Computed values

PBEsol predicts that B1 Ga1 Sb2 [P3m1, #156] has a density of electronic states g(E) within roughly 0.2 eV on either side of the Fermi level of 0.107 states/eV per atom.
revTPSS gives a (010) slab of Cd3 S1 Se2 [Cmc21, #36] (11.0 Å thick) (remark: doubtful: it includes the strain energy of another functional's geometry) a surface formation energy of 0.27 J/m².
PBEsol predicts that a (100) film of Al2 O3 (approx. thickness 12 Å, Ga instead of the outermost Al) has a nearest-neighbor distance averaged over all atoms of 1.799 Å, a vertical distance between the top and bottom atoms of 9.748 Å and a nearest-neighbor distance between a substituted site and the rest of the film of 1.915 Å.
PBEsol gives the (010) surface of TiPdSi2 [P21/m] (3.5 Å film) a workfunction of 4.60 eV.
PBE+D3(BJ) gives Bi substituting for Hf (site 4 of 5) in Hf1 S1 Se1 [P3m1, #156] (site fraction 1/15) an energy of substitution of 4.11 eV.
PET-OMat-S (machine-learned potential) gives Cd substituting for Li (3-fold site) in Ca1 Li1 Sn1 [P-6m2, #187] (site fraction 1/12) an energy of substitution of -0.10 eV.
RPBE gives La1 Nb1 O8 Sc1 Ta1 [Cm, #8] (remark: doubtful: it includes the strain energy of another functional's geometry) a heat of formation of -2.93 eV atom⁻¹.
LDA predicts that the (001) surface of rock-salt LaTe [Fm-3m] (13.0 Å film) has a density of electronic states g(E) within roughly 0.2 eV on either side of the Fermi level of 0.793 states/eV per atom.